DFT results

HISS predicts that Ti2FeIr2PdZnGa (space group I212121, no. 24) (remark: doubtful: it includes the strain energy of another functional's geometry) has an E_mix (ref. Ti2FeIr2PdZn2 and Ti2FeIr2PdGa2, both P-4m2) of -91.73 meV atom⁻¹.